Zn-substituted NiSi2(111) (Si-terminated, one Si → Zn, site depth 4.6 Å); r2SCAN+rVV10 on rescaled rev-vdW-DF2 geometries (remark: the same calculation in rev-vdW-DF2 missed its lab check on pure metals); E_sub (Zn replacing Si, solid Zn and Si as references): -0.41 eV
In at the Cu/TaN coincidence phase boundary, (111) plane of Cu against the N-terminated (0001) plane of WC-type TaN, 1 solute per 0.66 nm², 4:3 surface unit cell match, twist angle 30°, TaN strain -0.6% and -0.6%; RPBE (remark: the same calculation in r2SCAN missed its lab check; an idealized interface, with no sites tried inside the TaN; the fracture surfaces are metastable); Rice-Wang change in work of separation per solute atom, solute on the TaN fracture surface (negative if embrittling): -1.17 eV
extra Mo atom in methyl-doped organosilicate glass (SiCOH) at one CH3 to three Si, EF halfway between the valence and conduction band edges; DD-PBE0 on r2SCAN geometries (remark: not checked against measurements; the glass is a bond-switching model; a higher charge may be more stable); equilibrium charge state: 1 e
an isolated pair of neutral Na and Co atoms, lowest electronic state found, relative to the separate atoms; scalar-relativistic Hartree-Fock (remark: not checked against measurements); potential energy of interaction with the atoms 0.15 Å apart: 10121.2 eV; potential energy of interaction with the atoms 0.2 Å apart: 5755.7 eV; potential energy of interaction with the atoms 0.25 Å apart: 3628.3 eV; potential energy of interaction with the atoms 0.3 Å apart: 2454.2 eV; potential energy of interaction with the atoms 0.35 Å apart: 1652.4 eV; potential energy of interaction with the atoms 0.4 Å apart: 1135.6 eV
gas-phase dissociation C6H5Cl → C6H4Cl (SMILES Clc1[c]cccc1) + H, parent molecule: chlorobenzene; r2SCAN-D4//ωB97X-D3(BJ) (remark: not checked against measurements); BDE at 0 K: 4.64 eV
wurtzite Ga0.75Sc0.25N with Y on 8.33% of the cation sites, stress-free, one quasi-random Ga32Sc12Y4N48 cell; DFT (LDA) (remark: not checked against measurements); unit-cell dimension a: 3.298 Å; cell parameter c: 5.147 Å
monoclinic (P21/c) ZrO2 with Sr on 9.38% of the cation sites and compensating vacancies on 4.69% of the O sites, stress-free, one quasi-random Zr29Sr3O61 cell; r2SCAN+rVV10 (remark: not checked against measurements); average high-frequency dielectric constant ε∞: 4.67
gas-phase dissociative electron attachment e⁻ + Ta(NEt)F3 → Ta(NEt)F2⁻ + F; ωB97M-V//ωB97X-D3(BJ) (remark: not checked against measurements); thermochemical onset at 0 K: 5.07 eV
Si-H bond breaking by aqueous OH⁻ etchant on silicon (SiH(SiH3)2-H cluster model), no further explicit waters, etchant at 1 mol/L, associative path; ωB97M-V/SMD//B3LYP-D4 (remark: this method missed its lab check; with so few waters the separated reactants lie too high, so the etchant seems too reactive); electronic complexation energy (reactant complex minus separated reactants): -7.6 kJ/mol; TS1 electronic energy relative to the free reactants (Si-O bond forms): -5.1 kJ/mol; adduct-intermediate electronic energy measured from the reactants at infinite separation: -52.6 kJ/mol; electronic energy of transition state 2, where the silicon–hydrogen bond breaks and hydrogen is transferred, relative to infinitely separated reactants: -10.7 kJ/mol; electronic energy of the exit-channel complex relative to the separated-reactant asymptote: -86.9 kJ/mol
non-crystalline In-Zn oxide of metal composition In:Zn = 5:1, O atom (bonded to 4 In; 3.51 Å from the defect) at an O vacancy (charge +2; the missing O was bonded to 4 In; nearest metals In at 2.1 Å, In at 2.2 Å, In at 2.4 Å, In at 2.8 Å and In at 3.6 Å); DFT (r2SCAN) (remark: not checked against measurements; a learned potential made the glass; without the cell's charged background, about 0.2 eV higher per unit of positive charge; with the core hole its sign may differ); initial-state O 1s core-level binding energy shift relative to the O average in the defect-free film: -0.10 eV; O 1s binding energy shift in the initial-state approximation, relative to the same atom without the defect: 0.03 eV
abstraction InCl3(g) + H(g) → InCl2(g) + HCl(g); CCSD(T)//ωB97X-D3(BJ); heat of reaction ΔH at 298 K: -67.9 kJ/mol
the gas-phase dissociative ionization e⁻ + Ta(SiMe3)Cl4 → TaCl4 + SiMe3⁺ + 2 e⁻; r2SCAN-D4//ωB97X-D3(BJ) (remark: not checked against measurements); thermochemical onset at 0 K: 8.29 eV